DFT results

trigonal TaHS in P-3m1, No. 164
functional: r2SCAN+rVV10
imaginary part of the interband dielectric function at 3 eV: 9.9
imaginary part of the interband dielectric function at 5 eV: 11

BeZnSn2As4 in I-42m
functional: r2SCAN
As quadrupolar coupling magnitude: 133 MHz
highest-frequency As NQR line: 69.3 MHz

CrNpSe4 in P2/m
functional: r2SCAN+rVV10 shifted to the HSE06 gap
refractive index n (λ → ∞): 3.40
high-frequency relative permittivity: 11.6
refractive index at a wavelength of 589 nm: 3.63
Δn(λ → ∞): 0.777
birefringence value (Δn) at λ = 589 nm: 0.956
direct absorption onset at α = 1 μm⁻¹: 1.21 eV

orthorhombic antiperovskite Ba3GeO
functional: r2SCAN+rVV10
EFG tensor eigenvalue Vzz for Ge: 2.46 ×10²¹ V/m²
(Vxx − Vyy)/Vzz at the Ge site: 0.97
Ge quadrupolar coupling magnitude: 11.7 MHz
highest-frequency Ge NQR line: 1.79 MHz
EFG tensor eigenvalue Vzz for O: -0.22 ×10²¹ V/m²
(Vxx − Vyy)/Vzz at the O site: 0.95

In3Ga9Al2 in Immm
functional: r2SCAN
number of 5s electrons per indium atom in filled states: 1.3
indium 5s band centre (filled states only, Fermi level at zero): -4.18 eV
number of 5p electrons per indium atom in filled states: 1.5
indium 5p band centre (filled states only, Fermi level at zero): -4.26 eV
number of 4s electrons per gallium atom in filled states: 1.2
gallium 4s band centre (filled states only, Fermi level at zero): -5.78 eV

tetragonal CrFe6Ge in P4/mmm, No. 123
functional: r2SCAN
number of 3d electrons per chromium atom in filled states: 5.0
chromium 3d band centre (filled states only, Fermi level at zero): -3.19 eV
number of 3d electrons per iron atom in filled states: 6.8
iron 3d band centre (filled states only, Fermi level at zero): -2.79 eV
number of 4s electrons per germanium atom in filled states: 1.5
germanium 4s band centre (filled states only, Fermi level at zero): -10.17 eV

MgNiPd2 in P4/mmm
functional: r2SCAN
intensity reflection coefficient at 450 nm: 57 %
intensity reflection coefficient at 550 nm: 61 %
intensity reflection coefficient at 633 nm: 67 %
intensity reflection coefficient at 650 nm: 68 %

orthorhombic RbTlF2 in Pmc21, No. 26
functional: r2SCAN
ΔHf: -2.36 eV per atom

triclinic C20H19ClN2O in P1, No. 1
functional: HSE06
computed minimum direct energy gap: 4.10 eV
computed band gap with SOC: 4.08 eV

monoclinic Ca8NiIn2 in C2/m, No. 12
functional: r2SCAN
computed band-gap energy: 0.00 eV

rhombohedral BiGaTe2 in R-3m, No. 166
functional: r2SCAN+rVV10
distance between the nearest gallium and tellurium atoms: 3.07 Å
distance between the nearest bismuth and tellurium atoms: 3.16 Å

monoclinic Ba3Te2Br in C2/m, No. 12
functional: r2SCAN+rVV10
average volume per atom: 40.5 Å3/atom